Computed values

GaP (No. 216), phosphorus recoil atom, 18.8 eV transferred to an atom coordinated to 4 Ga, single event, 144 atoms per cell, 0 K, initial momentum along [0.75 0.4 1], 54° off the direction to a bonded atom, P lying 3.6 Å downrange at a lateral offset of 1.3 Å
functional: r²SCAN molecular dynamics
final number of gallium vacancies (V_Ga): 0.00
final number of phosphorus vacancies (V_P): 1
total number of atoms left in interstitial, off-lattice or antisite positions: 2
number of atoms relocated to another lattice site of their own species: 0.00
distance between the initial and final positions of the primary knock-on atom (PKA): 4.8 Å